Calculated properties

Formula  Symmetry  System  Method  Remark  Result
2H-tantalum(IV) sulfide  -  atomically thin sheet, layer number N = 1  r2SCAN  -  N(E) within ~0.2 eV of E$_{F}$ 0.725 states/eV per atom
tetragonal ordered Hf$_{0.5}$Ti$_{0.5}$N  P4/mmm, no. 123  (110)-oriented surface, 10.9 Å thin film  PBEsol  -  N(E) within ~0.2 eV of E$_{F}$ 0.389 states/eV per atom
rhombohedral MnBiInTe$_{4}$  R3m, no. 160  atomically thin sheet, layer number N = 1  PBE+D3(BJ)  -  N(E) within ~0.2 eV of E$_{F}$ 0.279 states/eV per atom; spin polarization near the Fermi level 28.38 %; maximum site-projected spin moment 4.117 μ_B
ZnPt  -  slab cut parallel to the (001) plane, ca. 7 Å thick, outermost platinum exchanged for mercury  r2SCAN  doubtful  N(E) within ~0.2 eV of E$_{F}$ 0.439 states/eV per atom
MnP-type platinum monosilicide  -  (001)-oriented surface, 8.9 Å thin film  PBE  -  N(E) within ~0.2 eV of E$_{F}$ 0.439 states/eV per atom
NiCuAl2  P4/mmm  (110) surface, 6.2 Å film  revPBE  -  N(E) within ~0.2 eV of E$_{F}$ 0.423 states/eV per atom
orthorhombic VWN$_{2}$  Imm2, no. 44  (100)-oriented surface, 4.2 Å thin film  PBEsol  -  N(E) within ~0.2 eV of E$_{F}$ 0.895 states/eV per atom
TaNb3Ru4  -  (010) film, about 12 Å thick (on the ordered crystal's own axes), with Ti for the outermost Nb  r2SCAN  -  N(E) within ~0.2 eV of E$_{F}$ 0.976 states/eV per atom
tetragonal Ti$_{2}$VC$_{2}$N  I4mm, no. 107  (110)-oriented surface, 6.3 Å thin film  PBEsol  -  N(E) within ~0.2 eV of E$_{F}$ 0.347 states/eV per atom
trigonal CdMnTe$_{2}$  P$\bar{3}$m1, no. 164  -  PBEsol  -  N(E) within ~0.2 eV of E$_{F}$ 0.453 states/eV per atom; ⟨v$_{F}$⟩ 3.891 10⁵ m/s; spin polarization near the Fermi level -8.37 %; maximum site-projected spin moment 3.974 μ_B
cubic Nb (niobium metal)  Im$\bar{3}$m, no. 229  (110)-oriented surface, 14.0 Å thin film  PBE  -  N(E) within ~0.2 eV of E$_{F}$ 1.436 states/eV per atom
tetragonal CaCoNiAs$_{2}$  I$\bar{4}$m2, no. 119  (100)-oriented surface, 6.0 Å thin film  PBEsol  -  N(E) within ~0.2 eV of E$_{F}$ 0.690 states/eV per atom; maximum site-projected spin moment 0.000 μ_B
FeCo2Pd  P4mm  (110) surface, 7.5 Å film  PBE  -  N(E) within ~0.2 eV of E$_{F}$ 0.977 states/eV per atom; spin polarization near the Fermi level -66.62 %; maximum site-projected spin moment 2.973 μ_B
β-tin-type InSb  I-4m2  (100) surface, 8.7 Å film  PBEsol  -  N(E) within ~0.2 eV of E$_{F}$ 0.511 states/eV per atom
TiAlO3  R3c  -  PBEsol  -  N(E) within ~0.2 eV of E$_{F}$ 0.496 states/eV per atom; spin polarization near the Fermi level 99.56 %; Hill shear modulus 89.61 GPa; Hill-averaged Young's modulus 236.5 GPa; elastic stiffness constant C$_{11}$ 371.8 GPa; elastic stiffness constant C$_{12}$ 195.1 GPa
monoclinic Nb$_{4}$CN  P2$_{1}$/m, no. 11  (010)-oriented surface, 7.8 Å thin film  PBEsol  -  N(E) within ~0.2 eV of E$_{F}$ 0.772 states/eV per atom
cubic VMn$_{2}$Si  Fm$\bar{3}$m, no. 225  -  PBE  -  N(E) within ~0.2 eV of E$_{F}$ 0.599 states/eV per atom; ⟨v$_{F}$⟩ 2.572 10⁵ m/s; spin polarization near the Fermi level -59.81 %; maximum site-projected spin moment 0.670 μ_B
Cu3Au-type VIr$_{3}$  -  (111)-oriented surface, 4.4 Å thin film  r2SCAN  -  N(E) within ~0.2 eV of E$_{F}$ 1.187 states/eV per atom
monoclinic NbWS$_{4}$  Pm, no. 6  -  LDA  -  N(E) within ~0.2 eV of E$_{F}$ 0.444 states/eV per atom
trigonal Ni$_{2}$In$_{3}$  P$\bar{3}$m1, no. 164  (0001)-oriented surface, 15.9 Å thin film  WC  -  N(E) within ~0.2 eV of E$_{F}$ 0.364 states/eV per atom
brucite-type H$_{2}$CoO$_{2}$  -  atomically thin sheet, 3-layer-thick film  rev-vdW-DF2  -  N(E) within ~0.2 eV of E$_{F}$ 0.895 states/eV per atom; spin polarization near the Fermi level -99.87 %; maximum site-projected spin moment 2.611 μ_B
trigonal SnCd$_{2}$Se$_{2}$Te  P$\bar{3}$m1, no. 164  -  PBEsol  -  N(E) within ~0.2 eV of E$_{F}$ 0.132 states/eV per atom
rock salt titanium mononitride  -  (001)-oriented surface, 14.9 Å thin film  PW91  -  N(E) within ~0.2 eV of E$_{F}$ 0.476 states/eV per atom
cubic Mo$_{3}$Ni  Pm$\bar{3}$m, no. 221  (111)-oriented surface, 8.8 Å thin film  PBEsol  -  N(E) within ~0.2 eV of E$_{F}$ 1.243 states/eV per atom